Calculated properties

| crystal | space group | system | theory | remark | electron affinity [eV] | observed |
|---|---|---|---|---|---|---|
| Ga<sub>2</sub>AlN<sub>3</sub> | P3m1, no. 156 | (11-20)-oriented surface, t<sub>film</sub> = 9.5 Å | DFT-PBEsol | - | 3.89 | - |
| InGaSe<sub>2</sub> | P6<sub>3</sub>mc, no. 186 | two-dimensional structure, 1L | PBE+D3 | doubtful | 4.23 | - |
| rutile SnO<sub>2</sub> | P4<sub>2</sub>/mnm, no. 136 | (100)-oriented surface, t<sub>film</sub> = 4.8 Å | PBE+D3(BJ) | - | 5.97 | SnO2 (P42/mnm): electron affinity 5 eV |
| orthorhombic CsPbBr<sub>3</sub> | - | (010)-oriented surface, t<sub>film</sub> = 9.1 Å | optB88-vdW | - | 2.61 | - |
| alpha-SnO | - | two-dimensional structure, number of layers: 5 | PBE+D3(BJ) | - | 4.00 | SnO (P4/nmm): electron affinity 3.8 eV (printed film about 4 nm thick, UPS) |
| Hf<sub>2</sub>SnO<sub>6</sub> | - | two-dimensional structure | DFT-PBE | - | 4.75 | - |
| Mg<sub>2</sub>CdZnO<sub>4</sub> | P3m1, no. 156 | (11-20)-oriented surface, t<sub>film</sub> = 6.6 Å | hybrid DFT (HSE06) | - | 3.51 | - |
| Zn5SeTe4 | I-4 | (100) surface, 14.2 Å film | DFT-PBE | - | 3.94 | - |
| InAl<sub>3</sub>N<sub>4</sub> | P3m1, no. 156 | (11-20)-oriented surface, t<sub>film</sub> = 8.0 Å | DFT (r2SCAN) | - | 3.70 | - |
| Hg | P6/mmm | (11-20) surface, 5.6 Å film | DFT-PBE | - | 3.66 | - |
| VSnO<sub>4</sub> | Cmmm, no. 65 | (100)-oriented surface, t<sub>film</sub> = 6.5 Å | DFT-PBEsol | - | 6.12 | - |
| Si2AsP | Cm | sheet, 2 layers | PBE+D3(BJ) | doubtful | 4.12 | - |
| Bi<sub>2</sub>Sb<sub>2</sub>Te<sub>5</sub>Se | Cm, no. 8 | two-dimensional structure, number of layers: 2 | DFT (LDA) | doubtful | 4.87 | - |
| In2Al3As4Sb | R3m | (11-20) surface, 8.4 Å film | DFT-PBEsol | - | 4.12 | - |
| AlInO<sub>3</sub> | R3c, no. 161 | (11-20)-oriented surface, t<sub>film</sub> = 5.2 Å | HSE06@PBE | - | 4.53 | - |
| WSeTe | P6<sub>3</sub>mc, no. 186 | two-dimensional structure, number of layers: 2 | rVV10 | doubtful | 4.67 | - |
| Sb₂SSeTe | - | neutral S vacancy defect in a sheet, 35-atom cell | DFT-PBEsol | doubtful | 4.82 | - |
| GaAlN<sub>2</sub> | - | slab cut parallel to the (110) plane, approx. thickness: 10 Å, orientation: {100} (parent cubic basis), substitution: Y for outermost Al | DFT-PBEsol | - | 4.36 | - |
| BiSb<sub>3</sub>Te<sub>6</sub> | - | two-dimensional structure | DFT-PBE | - | 4.25 | - |
| In2Ga2Se3S | - | sheet | PBE+D4 | doubtful | 4.37 | - |
| rutile HfO<sub>2</sub> | - | (100)-oriented surface, t<sub>film</sub> = 12.0 Å | DFT-PBEsol | - | 3.75 | HfO2 (phase not stated): electron affinity 2.5 eV |
| geikielite (MgTiO<sub>3</sub>) | - | (0001)-oriented surface, t<sub>film</sub> = 9.2 Å | r2SCAN+rVV10 | - | 1.93 | - |
| Sb2Te3 | R-3m | sheet, 1 layer | WC | - | 4.23 | - |
| monoclinic ZrO2 | P21/c | (001) surface, 8.0 Å film | HSEsol | doubtful: the cells may differ in a second way, such as a distortion that only some of them made, so their differences needn't come from the stated change | 2.80 | ZrO2 (phase not stated): electron affinity 2.07 eV |
| In4TeSeS2 | Cm | sheet, 1 layer | PBE0@PBE | doubtful | 3.85 | - |
| WS<sub>2</sub> | - | two-dimensional structure | PBE+SOC | - | 3.79 | - |
| InGaAsP | Pmc2<sub>1</sub>, no. 26 | (010)-oriented surface, t<sub>film</sub> = 7.2 Å | DFT-PBE | - | 3.78 | - |
| hexagonal Lu<sub>2</sub>O<sub>3</sub> | - | (0001)-oriented surface, t<sub>film</sub> = 17.2 Å | HSE06@PBE | - | 2.29 | Lu2O3 (Ia-3): electron affinity 2 eV |
| wurtzite HgTe | P6<sub>3</sub>mc, no. 186 | (10-10)-oriented surface, t<sub>film</sub> = 8.0 Å | DFT-PBEsol | - | 4.21 | HgTe (F-43m): electron affinity 5.5 eV |
| SiO2 | - | (001) film, about 8 Å thick, with Ge for the outermost Si | hybrid DFT (HSE06) | - | 4.72 | - |
| MgGeO<sub>3</sub> | C2/m, no. 12 | (100)-oriented surface, t<sub>film</sub> = 11.6 Å | DFT-PBE | - | 5.08 | - |
| Cu<sub>2</sub>GeSe<sub>3</sub> | Cc, no. 9 | (010)-oriented surface, t<sub>film</sub> = 17.9 Å | r2SCAN+D3(BJ)-ATM | - | 4.65 | - |